* AgO2Sr in P4/mmm, nitrogen replacing oxygen (NO), 1/16 substitution: HSE06 (remark: doubtful: it includes the strain energy of another functional's geometry) substitutional energy 4.86 eV
* Y6PtTe3S2 in C2/m, Se substituting for Te (site 1 of 2), 1 in 12: HSE06 substitutional energy -0.75 eV
* MgNSc3 in P1, arsenic replacing nitrogen (AsN) (site 2 of 2), 1/6 substitution: LDA (remark: doubtful: it includes the strain energy of another functional's geometry) substitutional energy 3.46 eV
* FeSi-type ruthenium monosilicide in P2_13, bromine replacing silicon (BrSi), 1/16 substitution: LAK (remark: doubtful: it includes the strain energy of another functional's geometry) substitutional energy 5.07 eV
* Au3LiNa2 in P6_3/mmc, silver replacing sodium (AgNa), 1/12 substitution: HSE06 substitutional energy 0.54 eV
* Al2GaY in P4/mmm, indium replacing aluminum (InAl), 1/16 substitution: r²SCAN+rVV10 substitutional energy 0.03 eV
* Ba4I2PbSe in P2/m, sulfur replacing iodine (SI) (site 1 of 2), 1/8 substitution: HSE06 substitutional energy -0.24 eV
* Au2ZnAt4 in P-42m, Cu substituting for Zn, 1 in 4: PBEsol substitutional energy 1.01 eV
* magnesium monoxide, gallium replacing magnesium (GaMg), 1/16 substitution: HSE06 substitutional energy 5.08 eV
* SnPt4S10 in P-1, Fe substituting for Pt (site 2 of 2), 1 in 8: rVV10 substitutional energy 0.44 eV
* TiW2NbO8 in Pmm2, Pd substituting for W (site 2 of 2), 1 in 4: PBEsol substitutional energy 0.04 eV
* AlCNZr3 in P-3m1, tantalum replacing zirconium (TaZr) (next to 3 C), 1/18 substitution: HSE06 substitutional energy 0.00 eV
* MgSc2Au in P4/mmm, Mn substituting for Mg, 1 in 8: r2SCAN substitutional energy 0.59 eV
* CoNi4Si10 in C2/m, germanium replacing silicon (GeSi) (site 1 of 5), 1/30 substitution: mBEEF (remark: doubtful: it includes the strain energy of another functional's geometry) substitutional energy 0.31 eV
* Sr2TiAlO6 in Fm-3m, La substituting for Sr, 1 in 8: r²SCAN+SOC (remark: doubtful: it includes the strain energy of another functional's geometry) substitutional energy -3.75 eV
* Cu3In3Ni4 in P-3m1, zinc replacing copper (ZnCu) (6-fold site), 1/9 substitution: PBEsol substitutional energy -0.57 eV
* C7Hf4Nb2Ti in Imm2, nitrogen replacing carbon (NC) (site 3 of 7), 1/14 substitution: HSE06 substitutional energy -1.92 eV
* PtTe in R-3m, rhenium replacing platinum (RePt), 1/14 substitution: optB88-vdW (remark: doubtful: it includes the strain energy of another functional's geometry) substitutional energy 2.09 eV
* GaMn8Ti3 in P3m1, hafnium replacing titanium (HfTi) (next to 12 Mn and 4 Ti), 1/9 substitution: r²SCAN+rVV10+SOC substitutional energy 0.18 eV
* AsIn3N2 in P3m1, phosphorus replacing arsenic (PAs) (site 2 of 2), 1/6 substitution: r²SCAN+D3(BJ)-ATM (remark: doubtful: it includes the strain energy of another functional's geometry) substitutional energy -0.27 eV
* RbAu3Si in R3, Pb substituting for Si, 1 in 7: r²SCAN+rVV10 substitutional energy 0.78 eV
* Ge5Si5Sn2 in P-4m2, gallium replacing tin (GaSn), 1/4 substitution: PBEsol substitutional energy -0.11 eV
* Sn2Ti5 in C2/m, niobium replacing titanium (NbTi) (site 1 of 3), 1/20 substitution: HSE06 substitutional energy 0.32 eV
* Cu3SbSe4 in I-42m, Bi substituting for Sb, 1 in 4: PBEsol substitutional energy 0.02 eV
* In3N6Sc2Y in Pmmm, sulfur replacing nitrogen (SN) (next to 4 In and 2 Sc), 1/24 substitution: PET-OMat-S+D3(BJ) (machine-learned potential) substitutional energy 0.08 eV
* Sc2HfIr9 in P4/mmm, Pt substituting for Ir (site 1 of 4), 1 in 18: r2SCAN substitutional energy -0.42 eV
* B2Ca3Ni7 in C2/m, cobalt replacing nickel (CoNi) (12-fold site), 1/21 substitution: HSE06 substitutional energy 1.06 eV
* ordered CdS0.25Se0.5Te0.25 in Pma2, bismuth replacing cadmium (BiCd) (next to 1 S, 1 Se and 2 Te), 1/16 substitution: HSE06 substitutional energy 2.45 eV
* AlAs3Ga2 in C222_1, indium replacing gallium (InGa) (site 1 of 2), 1/8 substitution: r2SCAN substitutional energy 0.28 eV
* Rb2Ag4S3 in C2/m, As substituting for S (site 2 of 3), 1 in 12: PBEsol substitutional energy 1.54 eV
* PdPtSb2 in P-3m1, tin replacing antimony (SnSb), 1/18 substitution: SevenNet-l3i5 (machine-learned potential) substitutional energy -0.23 eV
* N2NbY in P6_3/mmc, zirconium replacing niobium (ZrNb), 1/8 substitution: PET-OMAD-S (machine-learned potential) substitutional energy -0.87 eV